First-principles data

Q: What does SevenNet-0 (machine-learned potential) give for MnHgSeTe [P3m1] (remark: not the ground state)?
A: The lowest optical phonon at the zone centre (negative if imaginary) is 27.14 cm⁻¹.

Q: What does DFT-LDA give for an atomically thin sheet of NiCl$_{2}$?
A: The lowest optical phonon at the zone centre (negative if imaginary) is 183.0 cm⁻¹.

Task: estimate the MACE-MPA-0 (machine-learned potential) result for rock-salt CsI (-3% biaxial strain in the (001) plane).
Answer: lowest optical phonon at the zone centre (negative if imaginary) 53.36 cm⁻¹

Q: What does MACE-MPA-0 (machine-learned potential) give for LiHTaNbO$_{6}$ [R3]?
A: The lowest optical phonon at the zone centre (negative if imaginary) is -1441 cm⁻¹.

Task: estimate the DFT (PBEsol) result for GaIn2AsSb2 [Imm2].
Answer: lowest optical phonon at the zone centre (negative if imaginary) 39.28 cm⁻¹

Task: estimate the MEAM (force field) result for Co$_{3}$Pd [Imm2].
Answer: lowest optical phonon at the zone centre (negative if imaginary) 140.5 cm⁻¹

Q: What does PET-OMat-S (machine-learned potential) give for TaWN$_{2}$ [Pmm2] (+3% biaxial strain in the (010) plane)?
A: The lowest optical phonon at the zone centre (negative if imaginary) is 119.8 cm⁻¹.

Q: What does PET-MAD-S 1.6 (machine-learned potential) give for ZnPb4SSe4 [I4mm]?
A: The lowest optical phonon at the zone centre (negative if imaginary) is -123.1 cm⁻¹.

Q: What does MACE-MPA-0 (machine-learned potential) give for HfZrTa$_{2}$O$_{8}$ [Pmmm]?
A: The lowest optical phonon at the zone centre (negative if imaginary) is 42.74 cm⁻¹.

Task: estimate the DFT (PBEsol) result for SiGe [R-3m] (-1% uniaxial strain along [11-20]).
Answer: lowest optical phonon at the zone centre (negative if imaginary) 71.94 cm⁻¹

Q: What does DFT (PBE) give for zinc-blende InAs [F-43m] (-1% uniaxial strain along [111])?
A: The lowest optical phonon at the zone centre (negative if imaginary) is 202.3 cm⁻¹.

Task: estimate the MACE-MPA-0 (machine-learned potential) result for Fe$_{9}$NiSn$_{2}$ [Cmmm].
Answer: lowest optical phonon at the zone centre (negative if imaginary) 58.78 cm⁻¹

Q: What does PBE+D3(BJ) give for Li$_{2}$O [Fm$\bar{3}$m] (-2% biaxial strain in the (111) plane)?
A: The lowest optical phonon at the zone centre (negative if imaginary) is 474.1 cm⁻¹.

Q: What does PET-MAD-S 1.6 (machine-learned potential) give for Al$_{6}$P$_{2}$As$_{3}$Sb [Cm] (+1.6% uniaxial strain along [001])?
A: The lowest optical phonon at the zone centre (negative if imaginary) is 81.21 cm⁻¹.

Task: estimate the DFT-LDA result for ZrPCl [P3m1] (+2.4% biaxial strain in the (0001) plane).
Answer: lowest optical phonon at the zone centre (negative if imaginary) 140.0 cm⁻¹

Task: estimate the DFT (PBE) result for D022 NbAl$_{3}$.
Answer: lowest optical phonon at the zone centre (negative if imaginary) 167.6 cm⁻¹

Task: estimate the DFT (PBE) result for ordered Ta$_{0.25}$Nb$_{0.75}$N [Pmm2].
Answer: lowest optical phonon at the zone centre (negative if imaginary) 170.8 cm⁻¹

Task: estimate the DFT (PBEsol) result for AgCrO$_{2}$ [R$\bar{3}$m] (on the lattice of NaCrO2).
Answer: lowest optical phonon at the zone centre (negative if imaginary) 53.90 cm⁻¹

Task: estimate the AM05 result for rock-salt ZrN (+1.5% biaxial strain in the (001) plane, other dimensions held).
Answer: lowest optical phonon at the zone centre (negative if imaginary) 458.4 cm⁻¹

Task: estimate the DFT (PBEsol) result for stannite-type Cu$_{2}$ZnGeTe$_{4}$ (-1.5% uniaxial strain along [001]).
Answer: lowest optical phonon at the zone centre (negative if imaginary) 50.40 cm⁻¹

Task: estimate the DFT-LDA result for NiAs-type AlP [P6$_{3}$/mmc] (-0.5% biaxial strain in the (0001) plane).
Answer: lowest optical phonon at the zone centre (negative if imaginary) 193.9 cm⁻¹

Q: What does DFT (PBEsol) give for an atomically thin sheet of ScSbSeTe$_{2}$ (+2.4% biaxial strain in its plane)?
A: The lowest optical phonon at the zone centre (negative if imaginary) is 46.75 cm⁻¹.

Q: What does EAM (force field) give for Pd$_{5}$Co$_{3}$Ni$_{2}$ [Cmmm]?
A: The lowest optical phonon at the zone centre (negative if imaginary) is 89.42 cm⁻¹.

Q: What does PET-OMat-S (machine-learned potential) give for Zr$_{2}$PtAg [P4/mmm]?
A: The lowest optical phonon at the zone centre (negative if imaginary) is 67.59 cm⁻¹.

Task: estimate the DFT (PBE) result for LaSi$_{2}$NbO$_{8}$ [I$\bar{4}$m2].
Answer: lowest optical phonon at the zone centre (negative if imaginary) 95.78 cm⁻¹, mean electronic relative permittivity 4.626, long-wavelength refractive index (mean over directions) 2.151 and birefringence (extraordinary less ordinary index) 0.094

Q: What does SevenNet-0 (machine-learned potential) give for ZrSiO$_{4}$ [F$\bar{4}$3m] (-1.5% biaxial strain in the (110) plane, other dimensions held)?
A: The lowest optical phonon at the zone centre (negative if imaginary) is -94.01 cm⁻¹.

Task: estimate the DFT (PBE) result for Zr3N4 [Fd-3m].
Answer: lowest optical phonon at the zone centre (negative if imaginary) 71.55 cm⁻¹ and birefringence (extraordinary less ordinary index) 0.000

Q: What does DFT (PBEsol) give for half-Heusler YPtSb (-2% biaxial strain in the (001) plane)?
A: The lowest optical phonon at the zone centre (negative if imaginary) is 135.5 cm⁻¹.

Task: estimate the GFN1-xTB (tight binding) result for In$_{5}$Ga$_{2}$P$_{4}$As$_{3}$ [R3m].
Answer: lowest optical phonon at the zone centre (negative if imaginary) 13.11 cm⁻¹

Task: estimate the EAM (force field) result for Mg2Pd [P6222] (remark: doubtful: it relaxed to a cell whose proportions differ from the given one's by over 8%).
Answer: lowest optical phonon at the zone centre (negative if imaginary) 17.05 cm⁻¹

Q: What does DFT (PBE) give for BeCdSi$_{2}$P$_{4}$ [I$\bar{4}$] (at 8 GPa)?
A: The lowest optical phonon at the zone centre (negative if imaginary) is 92.87 cm⁻¹, the mean electronic relative permittivity is 10.54 and the long-wavelength refractive index (mean over directions) is 3.247.

Task: estimate the PET-MAD-S 1.6 (machine-learned potential) result for LiAg$_{2}$Ge [Fm$\bar{3}$m].
Answer: lowest optical phonon at the zone centre (negative if imaginary) 93.02 cm⁻¹